CaF2 (space group Fm-3m), cleavage on the (100) plane, fluorite-type structure, a cut that shares one atomic plane's atoms between the two sides, with F outermost on both sides
functional: PBEsol on rescaled r2SCAN geometries
remark: not checked against measurements; this cut was chosen for its relaxed work, and a flat one may break fewer bonds
rigid work of separation (both faces together, unrelaxed): 2.47 J/m²
peak traction (in rigid separation, estimated at r2SCAN's peak opening): 17.8 GPa

amorphous-phase In$_2$O$_3$, O atom (bonded to 3 In; 2.54 Å from the defect) at an O vacancy holding one H (charge -1; as H on metal; the missing O was bonded to 4 In; nearest metals In at 1.9 Å, In at 2.2 Å, In at 2.4 Å, In at 2.4 Å and In at 3.4 Å)
functional: DFT (r2SCAN)
remark: not checked against measurements; a learned potential made the glass; it may ionize in a larger cell; metals trap two of the electrons, and in HSE06 such forms are almost never as stable as charge +1; includes a lasting rearrangement of the glass; without the cell's charged background, about 0.2 eV higher per unit of positive charge; with the core hole its sign may differ
initial-state O 1s binding-energy shift (relative to its element's mean in the defect-free film): -0.27 eV
initial-state O 1s binding-energy shift (relative to the same atom without the defect): -0.01 eV

bare C54-TiSi2(001), O atom (bonded to C and Ti, and to Ti of the surface; one of 2 alike) of intact adsorbed Ti(OiPr)4, coverage 0.64 per nm²
functional: r2SCAN+rVV10
remark: the thin slab distorts; the surface is metastable, as it has a lower form
bond length O-C: 1.45 Å
bond length O-Ti: 2.11 Å
bond length O-Ti (to the surface): 1.95 Å
height above the adsorbate-free surface's top heavy atom: 2.1 Å

polar o-HfO$_2$ co-doped on the cation sublattice with Al (6.25%) and W (3.12%), stress-free, Hf$_{29}$Al$_2$WO$_{64}$ SQS supercell, one configuration
functional: hybrid DFT (HSE06)
mean static permittivity (at fixed strain): 23.7
static permittivity along the long axis a (at fixed strain): 18.7
static permittivity along b (at fixed strain): 26.1
static permittivity along the polar axis c (at fixed strain): 26.4

single Cd atom on freestanding pristine monolayer GaSe, adsorbed state, relaxed
functional: r2SCAN+rVV10
Bader charge of Cd: 0.05 e
Hirshfeld moment of Cd: 0.00 μB
net spin moment: 0.0 μB
shortest Cd-Se distance: 3.69 Å

nitrogen on the oxygen site near the interface of a-Al$_2$O$_3$ on a-InGa$_3$Zn$_2$O$_8$, z = 5.2 Å into a-Al$_2$O$_3$ (z = 0 at interface 1), bonding neighbors: 4 Al
functional: TASK
remark: one site in one model; a metastable level in HSE06; includes a wider rearrangement of the stack; the same calculation in HSE06 missed its lab check
transition level above valence band of amorphous InGa3Zn2O8 (+3/+2): 0.98 eV
transition level above valence band of amorphous InGa3Zn2O8 (+2/0): 0.59 eV

V_O with 2 added H near the m-HfO$_2$(001)/a-SiO$_2$ interface, 6.2 Å from interface 1 on the amorphous SiO$_2$ side
functional: HISS
remark: one site in one model; includes a wider rearrangement of the stack; the passivant doesn't stay bonded at the defect; an unsure charge correction; not checked against measurements
passivation reaction energy (negative if exothermic) exchanging atoms with H2 molecules (Fermi level at mid-gap of monoclinic HfO2): -0.18 eV

F-covered monoclinic HfO$_2$(-111), 18.3 F atoms/nm², reaction Hf(NMe3)2* + 4 F* → Hf vacancy + HfF4(NMe3)2(g) at a top Hf atom (originally bonded to 6 F; already out on the surface, 6.3 Å from its lattice site), restructured surface, 1.31 nm² supercell
functional: rev-vdW-DF2//r2SCAN+rVV10
remark: not checked against measurements; includes a rearrangement of the surface; the surface has many rebuilt forms, and lower ones may exist; the surface is metastable, as it has a lower form
desorption energy of the etch product: 2.82 eV

alpha-quartz O$_2$Si, H-S pair ($\mathrm{H_{i}}$–$\mathrm{S_{O}}$), charge 0, spin 1/2, about C1 symmetry, nucleus: O with 2 Si at 1.61 Å, 2.55 Å from the atom with the most spin
functional: hybrid DFT (HSE06)
remark: this charge is never the stable one
isotropic ¹⁷O hyperfine coupling a: -17.3 MHz
axial ¹⁷O hyperfine coupling b (A∥ = a + 2b): -2.43 MHz
quadrupole coupling eQVzz/h of ¹⁷O: -5.47 MHz
field-gradient asymmetry η: 0.17
net spin on the atom (in its Voronoi cell): 0.015 electrons
net s spin on the atom (in its PAW sphere): 0.002 electrons

amorphous indium gallium zinc oxide with an atomic ratio of In:Ga:Zn = 5:1:3, In atom (neighbours O at 2.07, 2.07, 2.10 and 2.15 Å; H at 1.81 Å; nearest metal Zn at 3.22 Å; 1.81 Å from the defect) at interstitial H (charge -1; as H on metal; nearest metals In at 1.8 Å, In at 1.9 Å, Zn at 2.7 Å, Zn at 3.4 Å and In at 3.4 Å)
functional: LAK on r2SCAN geometries
remark: such values missed their lab check, which had only other elements; a learned potential made the glass; usually not the lowest form at this charge; includes a lasting rearrangement of the glass
quadrupole coupling C_Q of ¹¹⁵In: 151 MHz
field-gradient asymmetry η: 0.83

MoSi$_2$ deposited by thermal ALD (MoCl$_5$ pulse, then SiH$_3$Cl pulse) on Mo/Si-terminated tetragonal MoSi$_2$(110), doses: 10 Pa for 2 s then 100 Pa for 10 s, with 5 s purges
functional: a mean-field microkinetic model on rev-vdW-DF2 (worse than guessing on published processes)
remark: this model missed its lab check; some by-products' volatility is assumed; the precursor may go on decomposing, so the real window may end far lower; the film may be impure; by-products leave only because the model's crowding weakens their binding; a dose's limit may be the assumed depth at some temperatures
lowest temperature of the ALD window (scanned from 50 to 400 °C): 325 °C
highest temperature of the ALD window (scanned from 50 to 400 °C): 400 °C

amorphous indium gallium zinc oxide with an atomic ratio of In:Ga:Zn = 4:1:1, O atom (bonded to 1 In, 1 Ga and 1 Zn; to 2 In and 1 Ga without the defect; 1.99 Å from the defect) at an O vacancy (charge +2; the missing O was bonded to 2 In, 1 Ga and 1 Zn; nearest metals Zn at 2.2 Å, Ga at 2.3 Å, In at 2.5 Å, In at 2.5 Å and Ga at 3.2 Å)
functional: DFT (r2SCAN)
remark: such values missed their lab check; a learned potential made the glass; includes a lasting rearrangement of the glass; the sign means little, as η is near 1
quadrupole coupling C_Q of ¹⁷O: -5.00 MHz
field-gradient asymmetry η: 0.95